First-principles data

[r2SCAN + T-matrix and Boltzmann transport] beta-gallia, tungsten atom occupying a gallium lattice site, octahedral Ga position, defect charge +3, N_defect = 1 x 10^20 cm^-3, carrier scattering of phonons omitted (remark: this method missed its lab check on dopants that give free carriers; the defect's scattering is probably a little low; the change in the bonds probably reaches beyond the atoms calculated): mean defect-induced phonon scattering rate at 1.5 THz = 230 ns⁻¹, mean defect-induced phonon scattering rate at 2 THz = 210 ns⁻¹, mean defect-induced phonon scattering rate at 3 THz = 180 ns⁻¹, mean defect-induced phonon scattering rate at 4 THz = 130 ns⁻¹, mean defect-induced phonon scattering rate at 6 THz = 130 ns⁻¹
[r2SCAN + T-matrix and Boltzmann transport] c-boron monoarsenide, iron atom occupying a boron lattice site, defects of charge +1 at 1 × 10²⁰ cm⁻³, no scattering by free electrons or holes (remark: this method missed its lab check on dopants that give free carriers): mean defect-induced phonon scattering rate at 1.5 THz = 0.29 ns⁻¹, mean defect-induced phonon scattering rate at 2 THz = 1.1 ns⁻¹, mean defect-induced phonon scattering rate at 3 THz = 14 ns⁻¹, mean defect-induced phonon scattering rate at 4 THz = 130 ns⁻¹, mean defect-induced phonon scattering rate at 6 THz = 58 ns⁻¹, mean defect-induced phonon scattering rate at 8 THz = 30 ns⁻¹
[HSE06 (partly with r2SCAN force constants) + T-matrix and Boltzmann transport] zinc-blende gallium(III) phosphide, silicon in an interstitial position, defects of charge +2 at 1 × 10²⁰ cm⁻³, no scattering by free electrons or holes (remark: the same calculation in r2SCAN missed its lab check on dopants that give free carriers; the defect's scattering is probably a little low; from a small supercell, whose images affect the defect strongly): mean defect-induced phonon scattering rate at 0.5 THz = 0.0038 ns⁻¹, mean defect-induced phonon scattering rate at 1 THz = 0.077 ns⁻¹, mean defect-induced phonon scattering rate at 1.5 THz = 0.68 ns⁻¹, mean defect-induced phonon scattering rate at 2 THz = 4.9 ns⁻¹, mean defect-induced phonon scattering rate at 3 THz = 73 ns⁻¹
[PBEsol (partly with r2SCAN force constants) + T-matrix and Boltzmann transport] 4H-SiC in P63mc, interstitial Na, 4H polytype, charge +1, no free-carrier scattering, 1e20 defects/cm³ (remark: the same calculation in r2SCAN missed its lab check on dopants that give free carriers; the defect's scattering is probably a little low; from a small supercell, whose images affect the defect strongly): mean defect-induced phonon scattering rate at 2 THz = 0.12 ns⁻¹, mean defect-induced phonon scattering rate at 3 THz = 0.63 ns⁻¹, mean defect-induced phonon scattering rate at 4 THz = 2.1 ns⁻¹, mean defect-induced phonon scattering rate at 6 THz = 13 ns⁻¹, mean defect-induced phonon scattering rate at 8 THz = 69 ns⁻¹, mean defect-induced phonon scattering rate at 12 THz = 140 ns⁻¹
[r2SCAN + T-matrix and Boltzmann transport] cubic C (carbon) in #227, potassium substitutional, charge state +1, 2 unpaired electrons, free-carrier scattering neglected, defect concentration 1 × 10²⁰ cm⁻³ (remark: this method missed its lab check on dopants that give free carriers; leaves out scattering by the defect's spin or reorientation): mean defect-induced phonon scattering rate at 4 THz = 1.3 ns⁻¹, mean defect-induced phonon scattering rate at 6 THz = 16 ns⁻¹, mean defect-induced phonon scattering rate at 8 THz = 370 ns⁻¹, mean defect-induced phonon scattering rate at 12 THz = 88 ns⁻¹, mean defect-induced phonon scattering rate at 16 THz = 140 ns⁻¹, mean defect-induced phonon scattering rate at 24 THz = 140 ns⁻¹
[HSE06 (partly with r2SCAN force constants) + T-matrix and Boltzmann transport] zinc-blende indium(III) arsenide, fluorine atom occupying an arsenic lattice site, 1E20 defects/cm3 of charge +2, F relaxes away from the ideal site, phonon scattering by carriers not included (remark: the same calculation in r2SCAN missed its lab check on dopants that give free carriers; the defect's scattering is probably a little low): mean defect-induced phonon scattering rate at 0.5 THz = 0.75 ns⁻¹, mean defect-induced phonon scattering rate at 1 THz = 31 ns⁻¹, mean defect-induced phonon scattering rate at 1.5 THz = 78 ns⁻¹, mean defect-induced phonon scattering rate at 2 THz = 81 ns⁻¹
[PBEsol (partly with r2SCAN force constants) + T-matrix and Boltzmann transport] ZnInGaO4 in R3m, Sc on In's site, ordered model, neutral, 1e20 defects/cm³ (remark: the same calculation in r2SCAN missed its lab check; the real, disordered material conducts heat much less well): mean defect-induced phonon scattering rate at 0.5 THz = 0.0064 ns⁻¹, mean defect-induced phonon scattering rate at 1 THz = 0.10 ns⁻¹, mean defect-induced phonon scattering rate at 1.5 THz = 0.58 ns⁻¹, mean defect-induced phonon scattering rate at 2 THz = 1.4 ns⁻¹, mean defect-induced phonon scattering rate at 3 THz = 17 ns⁻¹, mean defect-induced phonon scattering rate at 4 THz = 17 ns⁻¹
[HSE06 (partly with r2SCAN force constants) + T-matrix and Boltzmann transport] cubic BN (boron nitride) in #216, lithium in an interstitial position, defects of charge +1 at 1 × 10²⁰ cm⁻³, no scattering by free electrons or holes (remark: the same calculation in r2SCAN missed its lab check on dopants that give free carriers; the defect's scattering is probably a little low): mean defect-induced phonon scattering rate at 3 THz = 0.030 ns⁻¹, mean defect-induced phonon scattering rate at 4 THz = 0.098 ns⁻¹, mean defect-induced phonon scattering rate at 6 THz = 0.52 ns⁻¹, mean defect-induced phonon scattering rate at 8 THz = 1.8 ns⁻¹, mean defect-induced phonon scattering rate at 12 THz = 11 ns⁻¹, mean defect-induced phonon scattering rate at 16 THz = 45 ns⁻¹
[HSE06 (partly with r2SCAN force constants) + T-matrix and Boltzmann transport] zinc-blende GeSi in #216, bromine atom occupying a germanium lattice site, ordered approximant, net defect charge +1 e, 1×10²⁶ defects/m³, e-ph scattering omitted (remark: the same calculation in r2SCAN missed its lab check on dopants that give free carriers; rough, as its electronic state depends on the k-points; the real, disordered material conducts heat much less well; rough, as an atom is too loosely held to be harmonic): mean defect-induced phonon scattering rate at 0.5 THz = 0.074 ns⁻¹, mean defect-induced phonon scattering rate at 1 THz = 1.4 ns⁻¹, mean defect-induced phonon scattering rate at 1.5 THz = 27 ns⁻¹, mean defect-induced phonon scattering rate at 2 THz = 110 ns⁻¹, mean defect-induced phonon scattering rate at 3 THz = 96 ns⁻¹, mean defect-induced phonon scattering rate at 4 THz = 100 ns⁻¹
[r2SCAN + T-matrix and Boltzmann transport] c-indium sesquioxide, iron atom occupying an indium lattice site, S6-symmetric In site, charge +2, 3 unpaired electrons, no free-carrier scattering, 1e20 defects/cm³ (remark: this method missed its lab check on dopants that give free carriers; the defect's scattering is probably a little low; leaves out scattering by the defect's spin or reorientation; the change in the bonds probably reaches beyond the atoms calculated): mean defect-induced phonon scattering rate at 0.5 THz = 0.035 ns⁻¹, mean defect-induced phonon scattering rate at 1 THz = 0.50 ns⁻¹, mean defect-induced phonon scattering rate at 1.5 THz = 2.3 ns⁻¹, mean defect-induced phonon scattering rate at 2 THz = 6.8 ns⁻¹, mean defect-induced phonon scattering rate at 3 THz = 51 ns⁻¹, mean defect-induced phonon scattering rate at 4 THz = 84 ns⁻¹
[r2SCAN + T-matrix and Boltzmann transport] alpha-aluminium oxide, gadolinium atom occupying an aluminum lattice site, neutral charge state, defect density 1×10²⁰ cm⁻³ (remark: this method missed its lab check): mean defect-induced phonon scattering rate at 2 THz = 5.4 ns⁻¹, mean defect-induced phonon scattering rate at 3 THz = 310 ns⁻¹, mean defect-induced phonon scattering rate at 4 THz = 410 ns⁻¹, mean defect-induced phonon scattering rate at 6 THz = 130 ns⁻¹, mean defect-induced phonon scattering rate at 8 THz = 150 ns⁻¹, mean defect-induced phonon scattering rate at 12 THz = 180 ns⁻¹
[HSE06 (partly with r2SCAN force constants) + T-matrix and Boltzmann transport] wurtzite ZnO in P63mc, Bi on Zn's site, charge +1, no free-carrier scattering, 1e20 defects/cm³ (remark: the same calculation in r2SCAN missed its lab check on dopants that give free carriers; the defect's scattering is probably a little low): mean defect-induced phonon scattering rate at 1.5 THz = 340 ns⁻¹, mean defect-induced phonon scattering rate at 2 THz = 72 ns⁻¹, mean defect-induced phonon scattering rate at 3 THz = 48 ns⁻¹, mean defect-induced phonon scattering rate at 4 THz = 50 ns⁻¹